First-principles data

At the DFT-r2SCAN level, TiBe in Pm-3m shows a density of 3.76 g/cm^3, an energy above the convex hull of competing phases of 27 meV per atom, a cohesive energy of 4.40 eV/atom and a total DOS at the Fermi energy of 0.24 per eV per atom. According to DFT-HSE06, KBi<sub>2</sub>Cl<sub>7</sub> in Cmmm, no. 65 has a theoretical direct gap E<sub>g</sub>^dir of 2.99 eV and a theoretical E<sub>g</sub> (with SOC) of 2.09 eV.